crystal	space group	case	functional	E_vac − E_F [eV]
CaHf2N2	R-3m	(01-15) surface	r²SCAN	3.04